Calculated properties

O vacancy with added H and Cl near the interface of nitrided SiO2 on the polar faces of 4H-SiC, 0.9 Å into the amorphous SiO2 from interface 1, the Si face, (0001), of 4H-SiC against nitrided SiO2
functional: HISS
remark: one site in one model; shallow levels aren't counted
stable charge across the gap of 4H-SiC: 0.00 e